Computed values

ErGa₆ (space group P4/nbm) was studied in r²SCAN, where its Er 5d electron count per atom (filled states) equals 2.2, its normalized first moment of the occupied Er 5d projected density of states about EF equals -2.67 eV, its Ga 4s electron count per atom (filled states) equals 1.0, its normalized first moment of the occupied Ga 4s projected density of states about EF equals -6.51 eV, its Ga 4p electron count per atom (filled states) equals 2.0 and its normalized first moment of the occupied Ga 4p projected density of states about EF equals -3.94 eV.
CuRhTe₄ (space group P2/m) was studied in r²SCAN+rVV10, where its 11 component of the elastic stiffness tensor in Voigt notation equals 63.8 GPa, its 12 component of the elastic stiffness tensor in Voigt notation equals 31.5 GPa, its 13 component of the elastic stiffness tensor in Voigt notation equals 12.5 GPa, its 22 component of the elastic stiffness tensor in Voigt notation equals 134 GPa, its 23 component of the elastic stiffness tensor in Voigt notation equals 24.6 GPa and its 33 component of the elastic stiffness tensor in Voigt notation equals 72.8 GPa.
La3MgAg2 (space group P4/mmm) was studied in r²SCAN, where its Vzz(Mg) equals 0.34 ×10²¹ V/m², its magnesium electric field gradient (EFG) asymmetry parameter equals 0.00, its magnitude of the Mg quadrupole coupling constant equals 1.65 MHz, its position of the highest-frequency peak in the magnesium NQR spectrum equals 0.495 MHz, its Vzz(Ag) equals -1.46 ×10²¹ V/m² and its silver electric field gradient (EFG) asymmetry parameter equals 0.00.
Within r²SCAN+rVV10, GaGeSbSe (space group P3m1) is found to have an electron effective mass in the ab plane of 0.23 m0 and a me*[001] of 0.13 m0.